Simulation summary

Crystal	Method	298 K reaction entropy at 1 bar [J/(mol K)]	Vibrational zero-point term in ΔrH [kJ/mol]
gas-phase protolysis MoHCp(CO)3 + HCl → MoCpCl(CO)3 + H2	ωB97X-D3(BJ)	-26.4	-7.1